Computed values

| Crystal | Space group | Case | Functional | ε(0) |
|---|---|---|---|---|
| GeSi₅N₈ | No. 166 | (0001) in-plane biaxial strain of -1.5% | DFT (PBEsol) | 12.8 |